Simulation summary

[HSE06] 4H-SiC (space group P63mc), Be on Si's site next to Mg on Si's site, 4H polytype, charge 0, spin 1, on the hexagonal site of Si and the hexagonal site of Si, about C1 symmetry, nucleus: Be with 3 C at 1.79 to 1.82 Å, part of the defect, 3.6 Å from the atom with the most spin (remark: may be spin-contaminated): principal ⁹Be hyperfine coupling smallest in magnitude = 0.57 MHz, ⁹Be hyperfine eigenvalue with the intermediate magnitude = -0.65 MHz, largest-magnitude principal ⁹Be hyperfine value = -1.52 MHz